First-principles data

Compound  Space group  System  Functional  Remark  Result
ZnInGaO4  R3m  vacancy on Zn's site, ordered model, charge -2, no free-carrier scattering, 1e20 defects/cm³  PBEsol (partly with r2SCAN force constants) + T-matrix and Boltzmann transport  the same calculation in r2SCAN missed its lab check on dopants that give free carriers; the defect's scattering is probably a little low; the real, disordered material conducts heat much less well; a lower structure may have been missed; this charge state may not be the stable one  lattice thermal conductivity at 300 K (perpendicular to c) 18.7 W/(m K); lattice thermal conductivity at 300 K (along c) 14.8 W/(m K)
amorphous InGaZnO_x (In/Ga/Zn molar ratio 1/1/2)  -  Zn atom (neighbours O at 1.81, 1.89 and 2.21 Å; H at 1.75 Å; nearest metal Ga at 2.73 Å; 1.75 Å from the defect) at an O vacancy holding two H (charge +2; as one H on metal and a hydroxyl; the missing O was bonded to 1 In and 3 Zn; nearest metals Zn at 2.0 Å, Zn at 2.0 Å, In at 2.1 Å, Zn at 2.4 Å and Zn at 3.6 Å)  HSE06 on r2SCAN geometries  such values missed their lab check; a learned potential made the glass  quadrupole coupling C_Q of ⁶⁷Zn -40.2 MHz; field-gradient asymmetry η 0.72
(0001) surface of β-Si3N4 with NH2 and NH coverages of 6.0 and 6.0 nm⁻²  -  surface N atom (bonded to Si, and to Ta of the adsorbate; accepting an H bond from N; level with the adsorbate-free surface's top heavy atom) beside the adsorbed product of the step N-TaCl4* + NH3 → N-TaCl3(NH2)* + HCl (earlier: TaCl5 binds at N-H and loses Cl as HCl), θ = 0.67 nm⁻²  r2SCAN+rVV10  the product may have lower forms  bond length N-Si 1.71 Å; bond length N-Ta (to the adsorbate) 1.82 Å; hydrogen-bond length from H to its acceptor (accepted from N) 1.75 Å
pair of neutral Sc and Mo atoms in vacuum  -  sign convention: + for a positive Mo end, state: lowest found  scalar-relativistic r2SCAN  -  dipole moment (0.25 Å apart) 2.00 D; dipole moment (0.3 Å apart) 1.47 D; dipole moment (0.35 Å apart) -0.74 D; dipole moment (0.4 Å apart) -1.88 D; dipole moment (0.45 Å apart) -1.73 D; dipole moment (0.5 Å apart) -2.38 D
isolated slab with 6 metal-atom layers built from bulk non-polar Pbcn Hf0.5Zr0.5O2 in the (100) orientation  -  bare slab biaxially strained by -3%, Hf and Zr on alternating cation planes, indices based on a 4.9 × 5.7 × 5.2 Å unit cell  one-shot HSE06 on r2SCAN+rVV10 orbitals and geometries  not checked against measurements; the film left that phase as it relaxed, and what it became depends on the search; the k-mesh can miss a band edge  ionisation energy (mean of both faces) 8.39 eV; electron affinity (mean of both faces) 3.23 eV; calculated band gap (counting any surface states) 5.2 eV
amorphous SiO2 with 4.1 OH per nm², carrying the product of O-H* + Mo(PhEt)2 → O-Mo(PhEt)(PhEt·H)*  -  reaction Mo(PhEt)(PhEt·H)* + H2 → MoH(PhEt)(PhEt·H)* + H* (with that H on an atom that held the fragment), surface cell area 1.45 nm²  rev-vdW-DF2//r2SCAN+rVV10  not checked against measurements; a product has no bond to the surface, and might desorb; a structure isn't fully relaxed; one patch of a glass that a learned potential made; other bonds change too; the precursor's own reaction is doubtful; the slab has a lower form  reaction energy (from the separated reactants to the adsorbed products) -0.08 eV
amorphous Ga-Zn-O with Ga:Zn = 1:1  -  O atom (bonded to 3 Ga; 2.85 Å from the defect) at an O vacancy (charge 0; the missing O was bonded to 1 Ga and 2 Zn; nearest metals Ga at 1.4 Å, Zn at 1.6 Å, Zn at 2.2 Å, Ga at 3.1 Å and Ga at 3.5 Å)  LAK on r2SCAN geometries  such values missed their lab check; a learned potential made the glass  quadrupole coupling C_Q of ¹⁷O -2.65 MHz
SiF3(GeH3) + H2O → SiF3(OH) + GeH4 (in water)  -  undissociated species, c = 1 mol/L, pure H2O as implicit solvent only  ωB97M-V/C-PCM//B3LYP-D4  checked against only a few measurements  Gibbs energy of reaction at 25 °C -110.0 kJ/mol
aqueous [Pb(C6H4N3)(H2O)5]⁺  -  roughly pentagonal pyramidal, singlet, ligand bound by 1 ring N; ligand, in any protonation state: benzotriazole  ωB97M-V/SMD//B3LYP-D4 with no outer waters  -  Wiberg bond order from Pb to the ligand's ring N 0.39; lowest Wiberg bond order from Pb to water 0.13; highest Wiberg bond order from Pb to water 0.22
m-ZrO2(-111) hydroxylated with 4.5 bridging OH nm⁻²  -  reaction O-[C6H11]* + Ru(EtCp)2 → O-Ru(EtCp)* + [C6H11]EtCp (Ru(EtCp)2 = bis(ethylcyclopentadienyl)ruthenium) at a full inhibitor layer of 3-hexyne (bound by hexyne + H* → C6H11*; 3.0 per nm²), less one molecule per cell,, surface cell area 1.33 nm²  rev-vdW-DF2//r2SCAN+rVV10  not checked against measurements; other bonds change too; the reference layer relaxed to a lower form; the separated products may be too high  reaction energy (from the separated reactants to the separated products) 1.21 eV
a shorted capacitor of polar (Pca21) HfO2 (001) between N-ended NbN(111) electrodes  -  8 cation planes thick, rock-salt NbN strained to fit the film, abrupt single-domain model, polarization counted from cubic fluorite  LDA on r2SCAN+rVV10 geometries  not checked against measurements; an electrode reconstructed  out-of-plane electric field in the film (negative if it opposes the polarization) 5.2 MV/cm
Si(100)-(2×1), with one OH and one H on each dimer, and every OH on the same side of the row  -  band of the symmetric C-H stretch of CH3 bonded to N (3 modes per cell) at the reacting site after the step O-H* + Hf(NEtMe)4 → O-Hf(NEtMe)3* + HNEtMe, 1.2 nm² cell  r2SCAN+rVV10  the product may have lower forms  mean length of the stretching bonds 1.100 Å; Cartesian force constant between the bond's two atoms (along the bond) 27.6 eV/Å²
Ge  Fd-3m, cubic  substitutional Zr on the Ge site at the (111) extrinsic stacking fault, defect charge 0, its bulk site taken as zero  HSE06 on r2SCAN geometries (VASP)  not checked against measurements; a lower structure may be missing  site energy (1.2 Å from the fault's middle, in cubic stacking) -0.463 eV; site energy (2.0 Å from the fault's middle, in hexagonal stacking) -0.094 eV
gaseous BMe2(NHMe)  -  name: dimethyl(methylamino)borane  binary-encounter-Bethe (BEB) theory on Hartree-Fock orbitals with an ωB97M-V threshold  not checked against measurements  peak total electron-impact ionization cross section 12.9 Å²; electron energy at the peak of the ionization cross section 75 eV
hydroxylated monoclinic HfO2(-111), with 2.3 terminal OH and 2.3 bridging OH per nm²  -  Co atom (bonded to 7 C, and to Hf of the surface) of intact adsorbed CoCp(CO)2, coverage 0.76 per nm²  PBEsol ΔSCF on r2SCAN+rVV10 geometries  its lab check passed, but had no case like this; its calibration, in a metal, may not carry over; a bond of the surface opens; less sure for a transition metal in a compound  core-level Co 2p3/2 binding energy (from the vacuum level of the adsorbate-free surface, calibrated to one measured line) 785.03 eV
amorphous Ga2O3  -  reaction Ga-O + H2O → Ga-OH + H-O of one molecule with one Ga-O bond, at one 1.89 Å bond picked for a low transition state, with the attacked Ga bonded to 5 O, and the leaving O to 3 Ga at angles of 103° and 118° to the bond  r2SCAN+rVV10  not checked against measurements; a learned potential made the glass; other bonds change too; the search is unsure in glasses with a metal  energy of the molecule beside the bond before it reacts (relative to the free gas and the empty glass) -0.65 eV
a shorted capacitor of wurtzite Al0.67Sc0.33N (0001) between V(001) electrodes  -  8 cation planes thick, ordered alloy with zigzag chains of the rarer cation, bcc V strained to fit the film, single domain, planes counted from the interface that the polarization points away from  r2SCAN+rVV10  not checked against measurements; the electrode is strained by up to 5.4%; an interface reacted  mean cation Bader charge in cation plane 7 2.12 e; mean cation Bader charge in cation plane 8 1.30 e
gas-phase dissociative ionization e⁻ + SiI(NMe2) → Si(NMe2)⁺ + I + 2 e⁻  -  -  r2SCAN-D4//ωB97X-D3(BJ)  not checked against measurements  thermochemical threshold energy at 0 K 9.58 eV
subsurface interstitial N under the Si-terminated MnP-type RhSi(011) surface  -  axes b < a < c, 1.3 N atoms/nm², most stable site 2.15 to 4.3 Å deep  BEEF-vdW on rescaled rev-vdW-DF2 geometries  the same calculation in rev-vdW-DF2 missed its lab check on pure metals; a whole plane shifted sideways, so it may depend on the slab's size  absorption energy (N taken from gaseous NH3 minus 3/2 H2, negative if exothermic) 3.21 eV; energy relative to N on the surface 1.59 eV
amorphous InGaZnO_x (In/Ga/Zn molar ratio 2/2/1)  -  In atom (with a share of the trapped electrons; neighbours O at 2.10, 2.12, 2.32 and 2.40 Å; nearest metal In at 2.77 Å; 2.47 Å from the defect) at interstitial H (charge -1; as a hydroxyl; nearest metals In at 2.5 Å, In at 2.7 Å, Ga at 2.8 Å, In at 2.8 Å and In at 2.9 Å)  DFT (r2SCAN)  such values missed their lab check, which had only other elements; a learned potential made the glass; metals trap two of the electrons, and in HSE06 such forms are almost never as stable as charge +1; the sign means little, as η is near 1  quadrupole coupling C_Q of ¹¹⁵In -233 MHz; field-gradient asymmetry η 1
amorphous InGaZnO_x (In/Ga/Zn molar ratio 3/1/1)  -  O atom (neighbours Zn at 1.92 Å (which has 4 O), Zn at 1.97 Å (5 O), Zn at 1.98 Å (5 O), In at 2.13 Å (6 O)), sample from quench run 3, no defects, structurally rearranged to lower energy, line broadening of 1 eV, absolute energy scale set by the measured peak of ZnO  r2SCAN with a full core hole  such values missed their lab check; a learned potential made the glass  onset of the O K-edge absorption (where the cross-section reaches 0.25 Mb) 532.38 eV; centroid of the O K-edge absorption (over 528 to 548 eV) 538.61 eV; peak energy of the O K-edge absorption (1st of 2 peaks) 535.3 eV; peak energy of the O K-edge absorption (2nd of 2 peaks) 539.3 eV
an O vacancy near the interface of GeO2 on Ge(001)  -  0.6 Å into the amorphous GeO2 from interface 1, total charge 0, reaction: Ge-Ge + HF → Ge-F + H-Ge  r2SCAN + harmonic transition-state theory  one path at one site in one model; the bonds that change differ from those named; may include a change elsewhere in the stack; only H's modes are counted, with one too many at the saddle; no tunnelling; not checked against measurements  kinetic isotope effect on the forward rate, hydrogen over deuterium (at 125 °C) 1.3; kinetic isotope effect on the forward rate, hydrogen over deuterium (at 400 °C) 1.2
clean Ir(111)  -  surface Ir atom (bonded to 9 Ir, and to C of the adsorbate; 0.1 Å above the adsorbate-free surface's top heavy atom) beside intact adsorbed HCHO, θ = 0.98 nm⁻²  PBEsol ΔSCF on r2SCAN+rVV10 geometries  at best metastable, as a reacted form is lower  core-level Ir 4f7/2 binding energy (from the Fermi level, calibrated to one measured line) 60.47 eV; core-level Ir 4f7/2 binding-energy shift (relative to the substrate's own line) -0.34 eV
dissociative attachment of a free electron to GeF4 (gas phase, products GeF3⁻ and F)  -  -  B2GP-PLYP-D3(BJ)//ωB97X-D3(BJ)  not checked against measurements  thermochemical threshold energy at 0 K 1.54 eV